DFT results

Compound & Symmetry & System & Method & Theoretical E$_g$ (direct) [eV] \\
\hline
WSeTe & Imm2 & sheet, 1 layer & rev-vdW-DF2 & 1.185 \\